Simulation summary

At the r2SCAN+rVV10 level, LuIrSi (Pnma) shows a net magnetic moment of 0.00 μB/atom.
According to r2SCAN+rVV10, Sb3Te2S (P-3m1) has a net magnetic moment of 0.00 μB/atom.
According to r²SCAN, ScRh3H2 (R-3m) has a net magnetic moment of 0.00 μB/atom.
At the r2SCAN+rVV10 level, RbNa2Nb3O9 (Pmc21) shows a net magnetic moment of 0.00 μB/atom.